Computed values

| Compound | Space group | Theory | Remark | Formation energy per atom [eV atom⁻¹] |
|---|---|---|---|---|
| Sc6Se5 (scandium selenide) | #12 | HSE06 | - | -1.6 |
| BaRhIrSi2 (barium rhodium iridium silicide) | #119 | SCAN+rVV10 | - | -0.9 |
| Mg3MnO4 (magnesium manganese oxide) | #65 | LDA | doubtful: it includes the strain energy of another functional's geometry | -2.6 |
| MgZn5Se6 (magnesium zinc selenide) | #155 | r²SCAN | - | -0.8 |